Simulation summary

crystal, system, theory, remark, 0 K dissociation energy [eV]
WF2(OH)⁻ formation by gas-phase elimination of atomic F from WF3(OH)⁻, -, ωB97M-V//ωB97X-D3(BJ), not checked against measurements, 6.03
gas-phase dissociation Ir(EtCp)(C2H4)⁺ → Ir(EtCp)⁺ + C2H4, -, ωB97M-V//ωB97X-D3(BJ), not checked against measurements, 2.47
fragmentation of gaseous ScCl2(SH)⁺ to ScCl(SH)⁺ and a neutral Cl atom, -, ωB97M-V//ωB97X-D3(BJ), not checked against measurements, 2.45
the gas-phase dissociation V(O)Me⁺ → VO + CH3⁺, -, ωB97M-V//ωB97X-D3(BJ), not checked against measurements, 4.34
gas-phase dissociation GaMe2(SMe)⁺ → GaMe2⁺ + SMe, -, ωB97M-V//ωB97X-D3(BJ), not checked against measurements, 1.09
loss of neutral NH2 from VO(NH2)3⁻ to form VO(NH2)2⁻ in the gas phase, -, ωB97M-V//ωB97X-D3(BJ), "not checked against measurements; unsure, as CCSD(T) disagrees", 3.22
gas-phase release of a singly charged chlorine cation from WCl3(OH)⁺ to form WCl2(OH), -, ωB97M-V//ωB97X-D3(BJ), not checked against measurements, 8.98
fragmentation of gaseous TeBr(NH2)⁺ to Te(NH2)⁺ and a neutral Br atom, -, ωB97M-V//ωB97X-D3(BJ), not checked against measurements; a ground state's spin is unsure, 2.08
gas-phase dissociation AlMe(OH)⁺ → AlMe + OH⁺, -, ωB97M-V//ωB97X-D3(BJ), not checked against measurements, 10.35
gas-phase dissociation ZnEt(OiPr)⁻ → Zn(OiPr)⁻ + C2H5, -, ωB97M-V//ωB97X-D3(BJ), not checked against measurements; the ion is at best metastable, 1.12
gas-phase dissociation SiF2(NEtMe)⁺ → SiF(NEtMe) + F⁺, -, ωB97M-V//ωB97X-D3(BJ), not checked against measurements, 14.83
SiCl2I⁻ formation by gas-phase elimination of atomic H from SiHCl2I⁻, -, ωB97M-V//ωB97X-D3(BJ), not checked against measurements, 1.55
gas-phase dissociation MgCp(SMe)⁺ → Mg(SMe)⁺ + Cp, -, ωB97M-V//ωB97X-D3(BJ), not checked against measurements, 2.50
MoBr(CO)⁻ formation by gas-phase elimination of atomic Br from MoBr2(CO)⁻, -, ωB97M-V//ωB97X-D3(BJ), not checked against measurements, 4.04
gas-phase dissociation SiMe2(OSiMe3)2⁺ → (CH3)3SiOSi(CH3)2OSi(CH2)(CH3)2 + H⁺, parent molecule: octamethyltrisiloxane, ωB97M-V//ωB97X-D3(BJ), not checked against measurements, 8.84
loss of neutral PH3 from HfCl4(PH3)⁻ to form HfCl4⁻ in the gas phase, -, ωB97M-V//ωB97X-D3(BJ), not checked against measurements, 0.28
the gas-phase dissociation InH2Br⁺ → InH2⁺ + Br, -, ωB97M-V//ωB97X-D3(BJ), not checked against measurements, 0.60
gas-phase dissociation ZnCl(NEt2)⁺ → Zn(NEt2)⁺ + Cl, -, ωB97M-V//ωB97X-D3(BJ), not checked against measurements, 4.11
gas-phase fragmentation reaction [GeH2(CF3)]⁺ → [CF3]⁺ + GeH2, -, ωB97M-V//ωB97X-D3(BJ), not checked against measurements, 2.64
gas-phase dissociation NsBu2⁺ (rearranged) → CH3CHNCH(CH3)CH2CH3 + C2H5⁺, parent molecule: di-sec-butylaminyl radical, ωB97M-V//ωB97X-D3(BJ), not checked against measurements, 4.25
gas-phase dissociation AlH2(NHMe)⁻ → AlH(NHMe) + H⁻, -, ωB97M-V//ωB97X-D3(BJ), not checked against measurements; the ion is at best metastable, 2.72
gas-phase release of a singly charged oxygen cation from ScOF⁺ to form ScF, -, ωB97M-V//ωB97X-D3(BJ), not checked against measurements; spin-contaminated, 11.09
loss of neutral CO from IrI(CO)⁻ to form IrI⁻ in the gas phase, -, ωB97M-V//ωB97X-D3(BJ), not checked against measurements; a ground state's spin is unsure, 3.59
gas-phase dissociation Ni(CNMe)⁻ → Ni + CNMe⁻ (as loosely held pieces), CNMe: methyl isocyanide, ωB97M-V//ωB97X-D3(BJ), "not checked against measurements; unsure, as CCSD(T) disagrees; the double hybrid and the other functionals disagree; spin-contaminated", 1.51
Rh(O2CH)2⁺ + O2CH dissociation channel of isolated Rh(O2CH)3⁺, -, ωB97M-V//ωB97X-D3(BJ), not checked against measurements; far from the other functionals; a ground state's spin is unsure, 2.51
OsI2⁻ formation by gas-phase elimination of atomic I from OsI3⁻, -, ωB97M-V//ωB97X-D3(BJ), not checked against measurements, 2.30
gas-phase dissociation SiBr(OMe)2⁺ → Si(OMe)2⁺ + Br, -, ωB97M-V//ωB97X-D3(BJ), not checked against measurements, 3.92
Si2H5⁻ formation by gas-phase elimination of atomic Cl from Si2H5Cl⁻, parent molecule: chlorodisilane, ωB97M-V//ωB97X-D3(BJ), not checked against measurements, 2.83
gas-phase dissociation In(EtCp)Me⁺ → InMe + EtCp⁺, -, ωB97M-V//ωB97X-D3(BJ), not checked against measurements; a ground state's spin is unsure, 3.39
gas-phase dissociation RhCp(CO)(N2)⁻ (in loosely held pieces) → Rh(CO)(N2) + Cp⁻, -, ωB97M-V//ωB97X-D3(BJ), not checked against measurements, 1.86
gas-phase dissociation SnMe3(OSiH3)⁻ → SnMe3⁻ + SiH3O, -, ωB97M-V//ωB97X-D3(BJ), not checked against measurements; the ion is at best metastable; a dipole-bound anion wouldn't show in this basis, 2.74
PtH⁻ formation by gas-phase elimination of atomic H from PtH2⁻, -, ωB97M-V//ωB97X-D3(BJ), not checked against measurements, 2.66